| crystal | space group | method | energy separation between the spin-up and spin-down valence band maxima [eV] | width of the fully spin-polarized energy window above the CBM [eV] |
|---|---|---|---|---|
| Ag1 Co1 F3 | P1̄ | r2SCAN+U | 0.22 | 0.15 |